First-principles data

r2SCAN meta-GGA run on Au2CuSn3 (space group P-3m1, #164) finished: density of states within about 0.4 eV of the Fermi level = 0.323 states/eV per atom
HSE06 hybrid DFT run on ordered PbZr0.5Ti0.5O3 (space group Pmm2, #25), initialized in orthorhombic Pmm2 finished: theoretical band gap = 3.66 eV